DFT results

Q: What does hybrid DFT (HSE06) give for hydrogen at an interstitial site (H$_\text{i}$) in tetragonal OsGa$_3$ in P4$_2$/mnm, No. 136?
A: The (-1/+1) level relative to the valence band maximum is 0.94 eV and the (-1/+1) level's depth below the conduction band minimum is 0.21 eV.

Task: estimate the hybrid DFT (HSE06) result for a magnesium-on-sodium substitution (MgNa) in hexagonal K$_6$Na$_3$GaSb$_4$ in P6$_3$/mmc, No. 194 (remark: further charges may be stable).
Answer: (0/+1) level relative to the valence band maximum 1.35 eV and donor ionization energy (0/+1) 0.03 eV